Task: estimate the r²SCAN result for Sn2BaS5 (Pccn).
Answer: heat of formation -1.02 eV/atom

Q: What does revPBE+D3 give for half-Heusler titanium nickel tin?
A: The heat of formation is -0.53 eV/atom.